Computed values

According to harmonic transition-state theory on r2SCAN+rVV10//rev-vdW-DF2, the reaction Mo(CH3C(O)CC(CH3)O)(acac)* → Mo(acac)* + CH3C(O)CC(CH3)O* on Mo(110) precovered with 11.4 O per nm² (1.75 nm² cell, acac: acetylacetonate) (remark: the same calculation in rev-vdW-DF2 missed its lab check on clean surfaces' barriers; the layer has a lower arrangement that the search missed; the layer rearranges into a higher form than its reference, and a lower one may exist; the barrier may be too low, as DFT didn't follow the whole path) has a base-10 logarithm of the per-site reverse rate constant in s⁻¹ at 300 °C and unit coverages of -13.1.
According to harmonic transition-state theory on rev-vdW-DF2, the reaction RuCp2* → Ru(cyclo[CCHCHCHCH])(Cp)* + H* on Ru(0001) (remark: this method missed its lab check on barriers; an adsorbate's ring lies on the surface, and has nearly left its metal) has a base-10 logarithm of the per-site reverse rate constant in s⁻¹ at 300 °C and unit coverages of -10.7.
At the harmonic transition-state theory on RPBE//rev-vdW-DF2 level, dissociation of adsorbed Si₂Cl₆ into 2 adsorbed SiCl₃ on the Si-terminated NiSi₂(111) surface precovered with 15.6 Ni per nm² (in-plane cell area 1.15 nm²) (remark: only an estimate, as no saddle converged; further bonds break past the saddle) shows a base-10 logarithm of the per-site reverse rate constant in s⁻¹ at 300 °C and unit coverages of -5.4 and a log10 γ at 300 °C, γ = reaction probability per gas-surface collision of -9.3.
According to harmonic transition-state theory on optB88-vdW//rev-vdW-DF2, the splitting of surface-bound SiH₂I₂ into surface-bound SiH₂I and I on the Ni/Si-terminated (111) face of NiSi already carrying 8.6 CO adsorbates per square nanometer (in-plane cell area 1.16 nm²) (remark: the same calculation in rev-vdW-DF2 missed its lab check on clean surfaces' barriers; the surface itself rearranges; the layer rearranges into a higher form than its reference, and a lower one may exist) has a base-10 logarithm of the per-site reverse rate constant in s⁻¹ at 300 °C and unit coverages of -8.0.
According to harmonic transition-state theory on RPBE//rev-vdW-DF2, dissociation of adsorbed SiH₂I₂ into SiHI₂* and H* on Si-terminated NbSi₂(101̄2) bearing 3.9 N(CH₃)₂ per nm² (in-plane cell area 1.53 nm²) (remark: the surface itself rearranges; a bond is so stretched that an adsorbate may be little more than its pieces; the layer rearranges into a higher form than its reference, and a lower one may exist; an adsorbed state may be short-lived; only an estimate, as no saddle converged) has a base-10 logarithm of the per-site reverse rate constant in s⁻¹ at 300 °C and unit coverages of 1.3.
At the harmonic transition-state theory on r2SCAN+rVV10//rev-vdW-DF2 level, the surface reaction RhH(CO)₄_ads → Rh(CO)₄_ads + H_ads on single-crystal Rh(111) (remark: the same calculation in rev-vdW-DF2 missed its lab check on barriers; a ligand is bound by another atom than usual; it probably has a faster way to split; the slab's lower magnetic state isn't used) shows a base-10 logarithm of the per-site reverse rate constant in s⁻¹ at 300 °C and unit coverages of 5.4.
According to harmonic transition-state theory on r2SCAN+rVV10//rev-vdW-DF2, the elementary step CH₂CCN* → CH₂CC* + N* on the Al/Cu-terminated θ-CuAl₂(101) surface (remark: the same calculation in rev-vdW-DF2 missed its lab check on barriers; the surface itself rearranges) has a base-10 logarithm of the per-site reverse rate constant in s⁻¹ at 300 °C and unit coverages of 0.2.
At the harmonic transition-state theory on r2SCAN+rVV10//rev-vdW-DF2 level, the reaction SiH3Cl* → SiH2Cl* + H* on Ni-terminated δ-Ni2Si(100) (axes b < a < c) precovered with 2.9 PF3 per nm² (1.05 nm² cell) (remark: the same calculation in rev-vdW-DF2 missed its lab check on clean surfaces' barriers; the layer rearranges into a higher form than its reference, and a lower one may exist) shows a base-10 logarithm of the per-site reverse rate constant in s⁻¹ at 300 °C and unit coverages of 8.9.
According to harmonic transition-state theory on rev-vdW-DF2, the elementary step AlH(CH₃)₂* → AlH(CH₃)* + CH₃* over the Al/Co termination of CoAl(110) after deposition of 14.3 Al atoms per nm² (in-plane cell area 0.91 nm²) (remark: this method missed its lab check on clean surfaces' barriers) has a base-10 logarithm of the per-site reverse rate constant in s⁻¹ at 300 °C and unit coverages of 7.9 and a log10 γ at 300 °C, γ = reaction probability per gas-surface collision of 0.0.
At the harmonic transition-state theory on optB88-vdW//rev-vdW-DF2 level, H loss from SiHCl₃* to give SiCl₃* and H* on the Si-terminated (110) facet of Mo₃Si already carrying 8.9 C adatoms per nm² (in-plane cell area 1.35 nm²) (remark: the same calculation in rev-vdW-DF2 missed its lab check on clean surfaces' barriers; the surface itself rearranges; an adsorbed state may be short-lived; may include a further rebuilding of the surface) shows a base-10 logarithm of the per-site reverse rate constant in s⁻¹ at 300 °C and unit coverages of -2.0.